First-principles data

Calculations on a free-standing rutile (P42/mnm) TiO2(100) slab with 6 cation layers (-2% equibiaxial strain, adsorbate-free) with one-shot HSE06 on r²SCAN+rVV10 orbitals and geometries (remark: not checked against measurements; these methods wrongly put other TiO2 phases below rutile) yield an energy relative to the bulk rutile (P42/mnm) phase without strain of 235.6 meV per cation and an energy of the equally strained crystal that it was cut from relative to the bulk rutile (P42/mnm) phase without strain of 22.4 meV per cation.